formula, system, theory, remark, result
non-crystalline InGaZnO4, "In atom (neighbours O at 2.06, 2.18, 2.20, 2.21, 2.27 and 2.32 Å; nearest metal Ga at 3.08 Å; 6.27 Å from the defect) at an O vacancy holding one H (charge 0; as H on metal; the missing O was bonded to 3 In and 1 Zn; nearest metals Zn at 1.8 Å, In at 2.2 Å, In at 2.4 Å, In at 2.4 Å and Ga at 3.7 Å)", r2SCAN meta-GGA, a learned potential made the glass; it may ionize in a larger cell; this form is never the stable one in HSE06, net s spin on the atom (in its PAW sphere) 0.004 electrons; net p spin on the atom (in its PAW sphere) 0.002 electrons; net d spin on the atom (in its PAW sphere) 0.001 electrons
amorphous In-Ga-Zn oxide (In:Ga:Zn = 2:3:1), "O atom (neighbours Ga at 1.82 Å (which has 4 O), Ga at 1.83 Å (3 O), In at 2.22 Å (6 O); 4.03 Å from the defect) at an O vacancy holding one H (charge 0; as H on metal; the missing O was bonded to 3 In; nearest metals In at 2.0 Å, In at 2.1 Å, Ga at 2.4 Å, In at 2.6 Å and Ga at 3.1 Å)", HSE06 on r2SCAN geometries, a learned potential made the glass; it may ionize in a larger cell; this form is never the stable one in HSE06, net s spin on the atom (in its PAW sphere) 0.006 electrons; net p spin on the atom (in its PAW sphere) 0.060 electrons